Crystal & Case & Functional & Remark & ΔE_des of the gaseous product [eV] \\
\hline
Ge(111), with one H on each top Ge atom & etch step (*Ge)GeBr3 + Br(g) → *Ge• + GeBr4(g) (Br• breaking the last Ge-Ge back bond; once the site has reacted with 2 HBr), 1.25 nm² cell & rev-vdW-DF2//r2SCAN+rVV10 & not checked against measurements; its electronic state is in doubt & 0.40 \\